1. SnPtY2 in Fm-3m: r²SCAN magnetization M 0.00 μB/atom
2. Mg in Im-3m: r²SCAN magnetization M 0.00 μB/atom
3. Bi8Ni8MoPr7 in F-43m: HSE06 (remark: 4f moments left out) magnetization M 0.12 μB/atom
4. PbGe3Te4 in Pm-3m: r2SCAN+rVV10 magnetization M 0.00 μB/atom